At the DFT-r2SCAN level, monoclinic SrCuMnF7 (space group C2) shows a magnetic moment per atom of 0.30 μB per atom.